DFT results

At the GFN1-xTB (tight binding) level, ZrPt<sub>7</sub> (space group Fm-3m) shows a V/N of 18.2 Å^3/atom. According to r2SCAN+D3(BJ), RhInBr6 (space group C2) has a V/N of 28.8 Å^3/atom. At the PBEsol level, FePt<sub>2</sub> (space group C2/m) shows a V/N of 14.0 Å^3/atom. At the PBEsol level, Ti<sub>4</sub>MoAl<sub>3</sub> (space group I4/mmm) shows a V/N of 15.6 Å^3/atom. According to r²SCAN, CaIrPtSi<sub>2</sub> (space group I-4m2) has a V/N of 16.8 Å^3/atom. According to PBEsol+SOC, ScAgZnAl (space group F-43m) has a V/N of 16.6 Å^3/atom. According to r²SCAN, Ba<sub>2</sub>BN<sub>2</sub>Br (space group R-3m) has a V/N of 25.5 Å^3/atom. At the HISS+SOC level, Ba3Mg2Zn (space group P4/mmm) shows a V/N of 39.7 Å^3/atom.